Computed values

compound, space group, system, method, result
trigonal Ta4Ag3Al4C2, P-3m1, compare: mixture, PBEsol, volume in PBEsol 15.06 Å³ per atom; formation energy in PBEsol -0.385 eV per atom
orthorhombic Ti2BO, Cmcm, compare: mixture, PBEsol, volume in PBEsol 9.80 Å³ per atom; formation energy in PBEsol -1.782 eV per atom; largest moment on an atom in PBEsol 0.00 μB
BaIrSi3, I4mm, compare: mixture, PBEsol, volume in PBEsol 18.89 Å³ per atom; formation energy in PBEsol -0.616 eV per atom
monoclinic CaHf7S12, C2/m, compare: mixture, PBEsol, volume in PBEsol 20.65 Å³ per atom; formation energy in PBEsol -1.671 eV per atom
Mo6NiZn3N2, P21, compare: mixture, PBEsol, volume in PBEsol 12.49 Å³ per atom; formation energy in PBEsol -0.281 eV per atom
cubic Sn16OTe15, Im-3m, compare: mixture, PBEsol, volume in PBEsol 30.07 Å³ per atom; formation energy in PBEsol -0.268 eV per atom
CsZr14S12, Cmmm, compare: mixture, PBEsol, volume in PBEsol 20.14 Å³ per atom; formation energy in PBEsol -1.538 eV per atom
monoclinic KNaCaLu4O8, P21/m, compare: mixture, PBEsol, volume in PBEsol 15.17 Å³ per atom; formation energy in PBEsol -3.083 eV per atom